DFT results

With r²SCAN+rVV10, we obtain for IrSbS4 (C2/m) (at 300 K) a κ_L along a in a single 100 nm grain of 4.9 W/mK, a κ_L ∥ b (within one 100 nm grain) of 21 W/mK and a lattice thermal conductivity along the c axis within a single 100 nm grain of 20 W/mK.

With r²SCAN+rVV10, we obtain for Ba3LaYS6 (R-3c) (at 300 K) a κ_L along a in a single 100 nm grain of 1.0 W/mK, a κ_L ∥ b (within one 100 nm grain) of 1.0 W/mK and a lattice thermal conductivity along the c axis within a single 100 nm grain of 1.7 W/mK.